First-principles data

| Crystal | Space group | Case | Method | Remark | Result |
|---|---|---|---|---|---|
| gallium aluminum phosphide Ga3AlP4 | I2_12_12_1 | In incorporated on the Al sublattice, 1 in 4 | r2SCAN | - | lattice constant a 5.489 Å; lattice constant b 5.487 Å; lattice constant c 21.92 Å; mean distance from the doped site to its 4 nearest neighbours 2.504 Å; change in volume per atom 1.437 % |
| LaAgSeTe | R-3m | (11-20) slab, 11.8 Å film | r2SCAN+rVV10 | - | electron affinity 2.88 eV |
| zirconium tin sulfide ZrSnS4 | C2/m | two-dimensional (2D) nanosheet, 2 layers | rVV10 | - | electron affinity 5.57 eV |
| intermetallic RhCoZnGa | F-43m | Pb incorporated on the Ga sublattice, 1 in 8 | HSE06 | - | substitution energy 2.00 eV |
| 2H-molybdenum diselenide | - | Ge incorporated on the Mo sublattice, 1 in 8 | optB88-vdW | doubtful: the moment doesn't fit the electron count, so bands are partly filled on this k-mesh | net spin moment of the cell 1.059 μB; largest spin moment on one atom 0.212 μB |
| intermetallic Pt3CuAl2 | P4/mmm | - | LDA | - | density of states within about 0.2 eV of the Fermi level 0.323 states/eV per atom |
| Y2NO | R-3m | (11-20) slab, 10.2 Å film | HISS | - | work function 3.11 eV |
| TlInB2O6 | R-3 | - | MACE-MPA-0 (machine-learned potential) | - | transverse speed of sound in a polycrystal 2.919 km/s; elastic Debye temperature 432.1 K |